Calculated properties

[harmonic transition-state theory on optB88-vdW//rev-vdW-DF2] the reaction C2H5* + O* → CH3CH* + OH* on Rh(111) (remark: the same calculation in rev-vdW-DF2 missed its lab check on barriers): 200 °C forward rate constant per site at unit coverages, log10(k/s⁻¹) = -0.9, 300 °C forward rate constant per site at unit coverages, log10(k/s⁻¹) = 1.5, 400 °C forward rate constant per site at unit coverages, log10(k/s⁻¹) = 3.2, base-10 logarithm of the per-site reverse rate constant in s⁻¹ at 300 °C and unit coverages = 1.8
[harmonic transition-state theory on RPBE//rev-vdW-DF2] reaction Ru(acac)* → Ru(CH3C(O)CHC(CH2)O)* + H* on Ru(10-11), acac: acetylacetonate (remark: close to its periodic image, so may depend on the cell's size; the barrier may be too low, as DFT didn't follow the whole path): log10 of the forward rate constant in s⁻¹ at 200 °C = 8.3, log10 of the forward rate constant in s⁻¹ at 300 °C = 9.1, log10 of the forward rate constant in s⁻¹ at 400 °C = 9.6, base-10 logarithm of the per-site reverse rate constant in s⁻¹ at 300 °C and unit coverages = 5.1
[harmonic transition-state theory on rev-vdW-DF2] elementary step CCHCO* + * → CHC* + CO* on Mo(110) (remark: this method missed its lab check on barriers): log10 of the forward rate constant in s⁻¹ at 200 °C = 6.1, log10 of the forward rate constant in s⁻¹ at 300 °C = 7.4, log10 of the forward rate constant in s⁻¹ at 400 °C = 8.3, base-10 logarithm of the per-site reverse rate constant in s⁻¹ at 300 °C and unit coverages = 0.7
[harmonic transition-state theory on r2SCAN+rVV10//rev-vdW-DF2] CHCHNH2(ads) → CHCHNH(ads) + H(ads) on Si-terminated NiSi2(111) (remark: the same calculation in rev-vdW-DF2 missed its lab check on barriers): log10 of the forward rate constant in s⁻¹ at 200 °C = 4.8, log10 of the forward rate constant in s⁻¹ at 300 °C = 5.9, log10 of the forward rate constant in s⁻¹ at 400 °C = 6.8, base-10 logarithm of the per-site reverse rate constant in s⁻¹ at 300 °C and unit coverages = 1.3
[harmonic transition-state theory on optB88-vdW//rev-vdW-DF2] the reaction MoF6* + Si* → MoF5* + SiF* on Si-terminated hexagonal MoSi2(10-11) (remark: the same calculation in rev-vdW-DF2 missed its lab check on barriers; the surface itself rearranges; a lower path, on which other bonds change too, may exist; only an estimate, as no saddle converged; further bonds break past the saddle): 200 °C forward rate constant per site at unit coverages, log10(k/s⁻¹) = 0.8, 300 °C forward rate constant per site at unit coverages, log10(k/s⁻¹) = 2.9, 400 °C forward rate constant per site at unit coverages, log10(k/s⁻¹) = 4.4, base-10 logarithm of the per-site reverse rate constant in s⁻¹ at 300 °C and unit coverages = -3.2
[harmonic transition-state theory on RPBE//rev-vdW-DF2] elementary step NH2* → NH* + H* at the Co/Si-terminated (100) surface of CoSi: log10 of the forward rate constant in s⁻¹ at 200 °C = -2.1, log10 of the forward rate constant in s⁻¹ at 300 °C = 0.6, log10 of the forward rate constant in s⁻¹ at 400 °C = 2.6, base-10 logarithm of the per-site reverse rate constant in s⁻¹ at 300 °C and unit coverages = 6.5
[harmonic transition-state theory on rev-vdW-DF2] reaction AlH2(Me-amd)* → AlH(Me-amd)* + H* on Al-terminated θ-CuAl2(001), Me-amd: N,N'-dimethylacetamidinate (remark: this method missed its lab check on barriers): log10 of the forward rate constant in s⁻¹ at 200 °C = 6.8, log10 of the forward rate constant in s⁻¹ at 300 °C = 8.0, log10 of the forward rate constant in s⁻¹ at 400 °C = 8.9, base-10 logarithm of the per-site reverse rate constant in s⁻¹ at 300 °C and unit coverages = 10.4, log10 of the reactive sticking probability at 300 °C = 0.0
[harmonic transition-state theory on r2SCAN+rVV10//rev-vdW-DF2] conversion of surface-bound CH3NC(CH3)(O)NCH3 to Me-amd and atomic oxygen adsorbates on nickel (111), Me-amd: N,N'-dimethylacetamidinate (remark: the same calculation in rev-vdW-DF2 missed its lab check on barriers): log10 of the forward rate constant in s⁻¹ at 200 °C = 12.2, log10 of the forward rate constant in s⁻¹ at 300 °C = 12.5, log10 of the forward rate constant in s⁻¹ at 400 °C = 12.6, base-10 logarithm of the per-site reverse rate constant in s⁻¹ at 300 °C and unit coverages = -0.7
[harmonic transition-state theory on rev-vdW-DF2] CH3N* dissociation into CH3* and N* on the N/Ti-terminated TiN(100) surface (remark: this method missed its lab check on barriers): log10 of the forward rate constant in s⁻¹ at 200 °C = -14.3, log10 of the forward rate constant in s⁻¹ at 300 °C = -9.6, log10 of the forward rate constant in s⁻¹ at 400 °C = -6.4, base-10 logarithm of the per-site reverse rate constant in s⁻¹ at 300 °C and unit coverages = 0.2
[harmonic transition-state theory on r2SCAN+rVV10//rev-vdW-DF2] elementary step AlH2I* → AlH2* + I* at the Al/Co-terminated (110) surface of CoAl (remark: the same calculation in rev-vdW-DF2 missed its lab check on barriers; the saddle is mainly another motion than the bond's breaking; the slab's lower magnetic state isn't used): log10 of the forward rate constant in s⁻¹ at 200 °C = 0.6, log10 of the forward rate constant in s⁻¹ at 300 °C = 2.5, log10 of the forward rate constant in s⁻¹ at 400 °C = 3.9, base-10 logarithm of the per-site reverse rate constant in s⁻¹ at 300 °C and unit coverages = 1.6, log10 of the reactive sticking probability at 300 °C = 0.0
[harmonic transition-state theory on RPBE//rev-vdW-DF2] reaction Cu(iPr-amd)* + H* → Cu* + HiPr-amd* on Cu(111), HiPr-amd: N,N'-diisopropylacetamidine, iPr-amd: N,N'-diisopropylacetamidinate (remark: the saddle is only one stage's, and another may be higher; DFT didn't follow the whole path): 200 °C forward rate constant per site at unit coverages, log10(k/s⁻¹) = 2.9, 300 °C forward rate constant per site at unit coverages, log10(k/s⁻¹) = 4.7, 400 °C forward rate constant per site at unit coverages, log10(k/s⁻¹) = 5.9, base-10 logarithm of the per-site reverse rate constant in s⁻¹ at 300 °C and unit coverages = 3.5
[harmonic transition-state theory on rev-vdW-DF2] hfac* → CF3C(O)CC(CF3)O* + H* on the Ir(211) surface, hfac: hexafluoroacetylacetonate (remark: this method missed its lab check on barriers): log10 of the forward rate constant in s⁻¹ at 200 °C = 5.7, log10 of the forward rate constant in s⁻¹ at 300 °C = 7.0, log10 of the forward rate constant in s⁻¹ at 400 °C = 7.9, base-10 logarithm of the per-site reverse rate constant in s⁻¹ at 300 °C and unit coverages = 3.8
[harmonic transition-state theory on optB88-vdW//rev-vdW-DF2] the reaction Ti(CH2)(CH3)Cp2* → Ti(CH3)Cp2* + CH2* on Si-terminated C54-TiSi2(111) (remark: the same calculation in rev-vdW-DF2 missed its lab check on barriers): log10 of the forward rate constant in s⁻¹ at 200 °C = 5.6, log10 of the forward rate constant in s⁻¹ at 300 °C = 6.9, log10 of the forward rate constant in s⁻¹ at 400 °C = 7.7, base-10 logarithm of the per-site reverse rate constant in s⁻¹ at 300 °C and unit coverages = 7.4
[harmonic transition-state theory on RPBE//rev-vdW-DF2] the reaction SiC* → C* + Si* on Al-terminated γ-TiAl(110): log10 of the forward rate constant in s⁻¹ at 200 °C = 4.9, log10 of the forward rate constant in s⁻¹ at 300 °C = 6.3, log10 of the forward rate constant in s⁻¹ at 400 °C = 7.2, base-10 logarithm of the per-site reverse rate constant in s⁻¹ at 300 °C and unit coverages = 10.9
[harmonic transition-state theory on rev-vdW-DF2] the reaction MoO2(NH3)Cl2* → MoO2(NH3)Cl* + Cl* on Mo/N-terminated β-Mo2N(001) (remark: this method missed its lab check on barriers): log10 of the forward rate constant in s⁻¹ at 200 °C = 9.2, log10 of the forward rate constant in s⁻¹ at 300 °C = 9.9, log10 of the forward rate constant in s⁻¹ at 400 °C = 10.4, base-10 logarithm of the per-site reverse rate constant in s⁻¹ at 300 °C and unit coverages = 11.3
[harmonic transition-state theory on r2SCAN+rVV10//rev-vdW-DF2] reaction Ta(N(CH3)2)4(NH3)* → Ta(N(CH3)2)4* + NH3* on N-terminated ε-TaN(10-11) (remark: the same calculation in rev-vdW-DF2 missed its lab check on barriers): log10 of the forward rate constant in s⁻¹ at 200 °C = 9.2, log10 of the forward rate constant in s⁻¹ at 300 °C = 10.0, log10 of the forward rate constant in s⁻¹ at 400 °C = 10.5, base-10 logarithm of the per-site reverse rate constant in s⁻¹ at 300 °C and unit coverages = -5.9
[harmonic transition-state theory on rev-vdW-DF2] the reaction BF* + H* → HF* + B* on W(110) (remark: this method missed its lab check on barriers; only an estimate, as no saddle converged): 200 °C forward rate constant per site at unit coverages, log10(k/s⁻¹) = -12.8, 300 °C forward rate constant per site at unit coverages, log10(k/s⁻¹) = -8.1, 400 °C forward rate constant per site at unit coverages, log10(k/s⁻¹) = -4.8, base-10 logarithm of the per-site reverse rate constant in s⁻¹ at 300 °C and unit coverages = 9.2
[harmonic transition-state theory on r2SCAN+rVV10//rev-vdW-DF2] AlHI(ads) → AlI(ads) + H(ads) on Al-terminated Al3Ta(110) (remark: the same calculation in rev-vdW-DF2 missed its lab check on barriers): log10 of the forward rate constant in s⁻¹ at 200 °C = 5.6, log10 of the forward rate constant in s⁻¹ at 300 °C = 7.0, log10 of the forward rate constant in s⁻¹ at 400 °C = 8.0
[harmonic transition-state theory on optB88-vdW//rev-vdW-DF2] decomposition SiCl3CH2CHCH2* → SiCl2CH2CHCH2* + Cl* over Ni-terminated δ-Ni2Si(100), indexed with b < a < c (remark: the same calculation in rev-vdW-DF2 missed its lab check on barriers): log10 of the forward rate constant in s⁻¹ at 200 °C = 8.1, log10 of the forward rate constant in s⁻¹ at 300 °C = 8.8, log10 of the forward rate constant in s⁻¹ at 400 °C = 9.3, base-10 logarithm of the per-site reverse rate constant in s⁻¹ at 300 °C and unit coverages = -0.8, log10 of the reactive sticking probability at 300 °C = 0.0
[harmonic transition-state theory on optB88-vdW//rev-vdW-DF2] the reaction Al(N(CH3)2)2* + ScCl3* → Al(N(CH3)2)2Cl* + ScCl2* on Al/Sc-terminated Al3Sc(111) (remark: the same calculation in rev-vdW-DF2 missed its lab check on barriers): 200 °C forward rate constant per site at unit coverages, log10(k/s⁻¹) = 2.4, 300 °C forward rate constant per site at unit coverages, log10(k/s⁻¹) = 4.1, 400 °C forward rate constant per site at unit coverages, log10(k/s⁻¹) = 5.3, base-10 logarithm of the per-site reverse rate constant in s⁻¹ at 300 °C and unit coverages = 10.9
[harmonic transition-state theory on r2SCAN+rVV10//rev-vdW-DF2] SiH3CH3(ads) → SiH2CH3(ads) + H(ads) on Si-terminated Mo3Si(110) (remark: the same calculation in rev-vdW-DF2 missed its lab check on barriers): log10 of the forward rate constant in s⁻¹ at 200 °C = 10.6, log10 of the forward rate constant in s⁻¹ at 300 °C = 11.0, log10 of the forward rate constant in s⁻¹ at 400 °C = 11.3, base-10 logarithm of the per-site reverse rate constant in s⁻¹ at 300 °C and unit coverages = 10.2, log10 of the reactive sticking probability at 300 °C = 0.0
[harmonic transition-state theory on r2SCAN+rVV10//rev-vdW-DF2] reaction (Cp)* → cyclo[CCHCHCHCH]* + H* on Si-terminated CoSi2(111) precovered with 16.1 Si per nm², slab cell with a surface area of 1.12 nm² (remark: the same calculation in rev-vdW-DF2 missed its lab check on clean surfaces' barriers; the barrier may be too high, as the path starts above the reactants' lowest state): log10 of the forward rate constant in s⁻¹ at 200 °C = -1.9, log10 of the forward rate constant in s⁻¹ at 300 °C = 0.9, log10 of the forward rate constant in s⁻¹ at 400 °C = 2.9, base-10 logarithm of the per-site reverse rate constant in s⁻¹ at 300 °C and unit coverages = 2.3
[harmonic transition-state theory on rev-vdW-DF2] reaction Pt(MeCp)(CH3)* → Pt(CH3)* + (MeCp)* on Si-terminated PtSi(011) (axes b < a < c) (remark: this method missed its lab check on barriers; the saddle has no imaginary mode on a rigid slab): log10 of the forward rate constant in s⁻¹ at 200 °C = 11.6, log10 of the forward rate constant in s⁻¹ at 300 °C = 11.9, log10 of the forward rate constant in s⁻¹ at 400 °C = 12.1, base-10 logarithm of the per-site reverse rate constant in s⁻¹ at 300 °C and unit coverages = 8.2
[harmonic transition-state theory on r2SCAN+rVV10//rev-vdW-DF2] CH3N(CH2)CH3* dissociation to CH3N(CH)CH3* + H* at the (0001) surface of cobalt (remark: the same calculation in rev-vdW-DF2 missed its lab check on barriers): log10 of the forward rate constant in s⁻¹ at 200 °C = 7.1, log10 of the forward rate constant in s⁻¹ at 300 °C = 8.1, log10 of the forward rate constant in s⁻¹ at 400 °C = 8.9, base-10 logarithm of the per-site reverse rate constant in s⁻¹ at 300 °C and unit coverages = 7.3
[harmonic transition-state theory on optB88-vdW//rev-vdW-DF2] the reaction Al(EtCp)* → Al* + (EtCp)* on Al-terminated RuAl(100) (remark: the same calculation in rev-vdW-DF2 missed its lab check on barriers; DFT didn't follow the whole path): log10 of the forward rate constant in s⁻¹ at 200 °C = 10.3, log10 of the forward rate constant in s⁻¹ at 300 °C = 10.6, log10 of the forward rate constant in s⁻¹ at 400 °C = 10.7, base-10 logarithm of the per-site reverse rate constant in s⁻¹ at 300 °C and unit coverages = 6.8, log10 of the reactive sticking probability at 300 °C = 0.0